PBEsol gives MnCu (Pmmm) (1:1 superlattice) a mean bond length at the Cu site for 11-fold coordination of 2.527 Å.